Sr2Pd4GeAs3 (P-4m2) was studied in r²SCAN, where its reflectivity at 450 nm equals 29 %, its reflectivity at 550 nm equals 57 %, its reflectivity at 633 nm equals 65 % and its reflectivity at 650 nm equals 66 %.
Sr2IrCuC (P4/mmm) was studied in r²SCAN, where its reflectivity at 450 nm equals 43 %, its reflectivity at 550 nm equals 46 %, its reflectivity at 633 nm equals 49 % and its reflectivity at 650 nm equals 48 %.
cubic HfAg3Te4 (P-43m, no. 215) was studied in r²SCAN+rVV10, where its reflectivity at 450 nm equals 33 %, its reflectivity at 550 nm equals 22 %, its reflectivity at 633 nm equals 18 % and its reflectivity at 650 nm equals 17 %.
Within r²SCAN, LaAu11Ga (C2/m) is found to have a reflectivity at 450 nm of 49 %, a reflectivity at 550 nm of 61 %, a reflectivity at 633 nm of 65 % and a reflectivity at 650 nm of 66 %.
Ca6Al2NF (Fm-3m) was studied in r²SCAN, where its reflectivity at 450 nm equals 43 %, its reflectivity at 550 nm equals 32 %, its reflectivity at 633 nm equals 29 % and its reflectivity at 650 nm equals 29 %.
Within r²SCAN, FeCo7 (P4/mmm) is found to have a reflectivity at 450 nm of 53 %, a reflectivity at 550 nm of 65 %, a reflectivity at 633 nm of 64 % and a reflectivity at 650 nm of 64 %.
Within r²SCAN, orthorhombic PtCa2GeSi2 (Fmmm, no. 69) is found to have a reflectivity at 450 nm of 40 %, a reflectivity at 550 nm of 40 %, a reflectivity at 633 nm of 37 % and a reflectivity at 650 nm of 37 %.
orthorhombic CuNiTi (Pnma, no. 62) was studied in r²SCAN, where its reflectivity at 450 nm equals 57 %, its reflectivity at 550 nm equals 52 %, its reflectivity at 633 nm equals 50 % and its reflectivity at 650 nm equals 50 %.
tetragonal Sn3CuIr4La2 (P-4m2, no. 115) was studied in r²SCAN, where its reflectivity at 450 nm equals 50 %, its reflectivity at 550 nm equals 49 %, its reflectivity at 633 nm equals 54 % and its reflectivity at 650 nm equals 56 %.
Within r²SCAN, Ca2Pd4Ge3Sb (P-4m2) is found to have a reflectivity at 450 nm of 40 %, a reflectivity at 550 nm of 64 %, a reflectivity at 633 nm of 68 % and a reflectivity at 650 nm of 69 %.
Within r²SCAN, monoclinic In3Ni2La3 (C2/m, no. 12) is found to have a reflectivity at 450 nm of 53 %, a reflectivity at 550 nm of 54 %, a reflectivity at 633 nm of 55 % and a reflectivity at 650 nm of 56 %.
Ca2AgGa3 (Cm) was studied in r²SCAN, where its reflectivity at 450 nm equals 59 %, its reflectivity at 550 nm equals 58 %, its reflectivity at 633 nm equals 56 % and its reflectivity at 650 nm equals 57 %.
Within r²SCAN, orthorhombic In3Ni3Y2La (Amm2, no. 38) is found to have a reflectivity at 450 nm of 49 %, a reflectivity at 550 nm of 54 %, a reflectivity at 633 nm of 56 % and a reflectivity at 650 nm of 56 %.
Within r²SCAN, orthorhombic CuMg3Ca (Cmmm, no. 65) is found to have a reflectivity at 450 nm of 76 %, a reflectivity at 550 nm of 79 %, a reflectivity at 633 nm of 81 % and a reflectivity at 650 nm of 81 %.
Within r²SCAN, Ca2IrCdN (P4/mmm) is found to have a reflectivity at 450 nm of 52 %, a reflectivity at 550 nm of 52 %, a reflectivity at 633 nm of 51 % and a reflectivity at 650 nm of 51 %.
monoclinic Ga7Pt4Sr3 (C2/m, no. 12) was studied in r²SCAN, where its reflectivity at 450 nm equals 56 %, its reflectivity at 550 nm equals 63 %, its reflectivity at 633 nm equals 65 % and its reflectivity at 650 nm equals 66 %.
Within r²SCAN, tetragonal InNi2Pr2 (P4/mbm, no. 127) is found to have a reflectivity at 450 nm of 55 %, a reflectivity at 550 nm of 59 %, a reflectivity at 633 nm of 56 % and a reflectivity at 650 nm of 56 %.
orthorhombic Al2Ga9Sr3 (Immm, no. 71) was studied in r²SCAN, where its reflectivity at 450 nm equals 66 %, its reflectivity at 550 nm equals 65 %, its reflectivity at 633 nm equals 63 % and its reflectivity at 650 nm equals 62 %.
Within r²SCAN, monoclinic ZnY6Se2S3 (C2/m, no. 12) is found to have a reflectivity at 450 nm of 33 %, a reflectivity at 550 nm of 45 %, a reflectivity at 633 nm of 46 % and a reflectivity at 650 nm of 47 %.
Within r²SCAN+rVV10, LaAuBi (C2/m) is found to have a reflectivity at 450 nm of 51 %, a reflectivity at 550 nm of 51 %, a reflectivity at 633 nm of 55 % and a reflectivity at 650 nm of 54 %.
orthorhombic LaTe2S (Cmcm, no. 63) was studied in r²SCAN+rVV10, where its reflectivity at 450 nm equals 47 %, its reflectivity at 550 nm equals 58 %, its reflectivity at 633 nm equals 59 % and its reflectivity at 650 nm equals 61 %.
Within r²SCAN, NbV2Rh (P42/mmc) is found to have a reflectivity at 450 nm of 62 %, a reflectivity at 550 nm of 68 %, a reflectivity at 633 nm of 69 % and a reflectivity at 650 nm of 69 %.
Within r²SCAN, tetragonal PdRuSrAs2 (I-4m2, no. 119) is found to have a reflectivity at 450 nm of 35 %, a reflectivity at 550 nm of 42 %, a reflectivity at 633 nm of 45 % and a reflectivity at 650 nm of 46 %.
hexagonal GaAgCa (P-6m2, no. 187) was studied in r²SCAN, where its reflectivity at 450 nm equals 68 %, its reflectivity at 550 nm equals 59 %, its reflectivity at 633 nm equals 53 % and its reflectivity at 650 nm equals 59 %.